Computed values

1. the gas-phase dissociative ionization e⁻ + MnMe(CO)2 → Mn(CO)2 + CH3⁺ + 2 e⁻: B2GP-PLYP-D3(BJ)//ωB97X-D3(BJ) (remark: not checked against measurements; spin-contaminated) reaction threshold energy from thermochemistry at 0 K 11.55 eV
2. uncharged aqueous species [Hf(NO3)(OH)3(H2O)3], capped octahedral, singlet, ligand bound by 1 O; ligand, in any protonation state: nitrate: ωB97M-V/SMD//B3LYP-D4 with no outer waters HOMO eigenvalue -10.625 eV, LUMO energy (may be a diffuse state) 0.596 eV, solvation free energy (continuum model) -183.4 kJ/mol, electric dipole moment 9.92 D
3. CuAl (C2/m), Al on Cu's site paired with one Cu vacancy, cell with β = 125°: RPBE + transition-state theory with r²SCAN vibrations (remark: the same calculation in r2SCAN missed its lab check on diffusion in compounds; a lower path may exist) base-10 logarithm of the a-axis defect diffusivity in cm²/s at 300 °C -12.6
4. H2O* + Cl* → HCl* + OH* step on the (111) surface of NiSi with mixed Ni/Si termination: harmonic transition-state theory on r²SCAN+rVV10//rev-vdW-DF2 (remark: the same calculation in rev-vdW-DF2 missed its lab check on barriers) log10 of the forward rate coefficient in s⁻¹ per surface site at 200 °C, for unit coverages of the reactants 7.3, log10 of the forward rate coefficient in s⁻¹ per surface site at 300 °C, for unit coverages of the reactants 8.1, log10 of the forward rate coefficient in s⁻¹ per surface site at 400 °C, for unit coverages of the reactants 8.7, log10 of the reverse rate coefficient in s⁻¹ per surface site at 300 °C, for unit coverages of the reacting species 11.6
5. bare TiN(100) versus amorphous Si3N4 with 4.3 NH2 and 4.3 NH per nm², initial uptake of bis(ethylcyclopentadienyl)ruthenium after the inhibitor dichlorodimethylsilane (100 Pa; a full layer wherever it stays), precursor at 10 Pa: transition-state theory on rev-vdW-DF2//r²SCAN+rVV10 (no better than guessing on published processes) (remark: this method missed its lab check on sticking probabilities; first steps on ideal surfaces, not a film's selectivity; one patch of a glass that a learned potential made; the limits are for a further step that takes 1 s or no time; the slab has a lower form; this approach missed its lab check on selectivity; uptake on Si3N4 may be too high; uptake on TiN(100) may be too high) log₁₀ of uptake rate on TiN(100) over Si3N4 (lower limit, 150 °C) 36.1, log₁₀ of uptake rate on TiN(100) over Si3N4 (lower limit, 250 °C) 29.3, log₁₀ of uptake rate on TiN(100) over Si3N4 (lower limit, 350 °C) 24.7, upper limit of the common logarithm of the ratio of the uptake rate on the (100) surface of TiN to that on Si3N4 at 150 °C 39.9, upper limit of the common logarithm of the ratio of the uptake rate on the (100) surface of TiN to that on Si3N4 at 250 °C 32.4, upper limit of the common logarithm of the ratio of the uptake rate on the (100) surface of TiN to that on Si3N4 at 350 °C 27.3
6. H_i in a-In-Ga-Zn-O (In:Ga:Zn = 2:2:1), independent structural model 1 with 168 atoms: DD-PBE0 + transition-state theory with r²SCAN prefactors (remark: a learned potential made the glass; the activation energy is too high, to judge by measurements) log₁₀(D / cm² s⁻¹) in charge state +1 at 100 °C -18.2, log₁₀(D / cm² s⁻¹) in charge state +1 at 200 °C -14.5, log₁₀(D / cm² s⁻¹) in charge state +1 at 300 °C -12.1, log₁₀(D / cm² s⁻¹) in charge state +1 at 400 °C -10.5
7. diamond (carbon), substitutional Mg, defect density 1e20 cm-3, +1 charge state, 3 unpaired spins, 300 K, BTE-RTA, electron-phonon scattering not included: r²SCAN + T-matrix and Boltzmann transport (remark: this method missed its lab check on dopants that give free carriers; leaves out scattering by the defect's spin or reorientation) frequency up to which the spectral thermal conductivity integrates to 50% of κ_lat 8.9 THz, phonon mean free path (MFP) at which cumulative κ reaches 50% of the total 300 nm
8. a-Ga-Zn-O (cation ratio Ga:Zn = 1:1), Ga atom (bonded to 4 O; 2.27 Å from the defect) at interstitial H (charge -1; as a hydroxyl; nearest metals Zn at 2.3 Å, Ga at 2.3 Å, Ga at 2.5 Å, Ga at 3.2 Å and Zn at 3.3 Å): r²SCAN (remark: such values missed their lab check; a learned potential made the glass; it may ionize in a larger cell; metals trap two of the electrons, and in HSE06 such forms are almost never as stable as charge +1; includes a lasting rearrangement of the glass) C_Q (e²qQ/h) of ⁷¹Ga 13.0 MHz, η_Q 0.68
9. gas-phase reaction MoCl5(SMe2) → MoCl5 + Me2S: CCSD(T)//PBE0-D3(BJ) bond dissociation energy at 298 K (as an enthalpy) 84.1 kJ/mol
10. gaseous SiCl(OH), name: chloro(hydroxo)silicon: ωB97M-V//ωB97X-D3(BJ) change in cation energy upon geometry optimization from the neutral structure -0.68 eV, E(anion, optimized) − E(anion, neutral geometry) -0.25 eV
11. 180° ferroelectric domain wall lying in the (11-20) plane of wurtzite AlN, a-plane (armchair) inversion domain boundary, -3% basal-plane biaxial strain: r²SCAN+rVV10 d_mean(Al) inside a domain 1.861 Å, avg. Al bond length, DW region 1.851 Å, mean aluminum bond length at the transition state of the moving domain wall 1.846 Å
12. BF3 adsorbed on Si(100)-(2×1), with one NH2 and one H on each dimer, and every NH2 on the same side of the row, coverage 0.85 per nm², intact: ωB97M-V//r²SCAN+rVV10 (remark: not checked against measurements) adsorption energy, defined as E(adsorbate/surface) − E(surface) − E(free adsorbate) -1.48 eV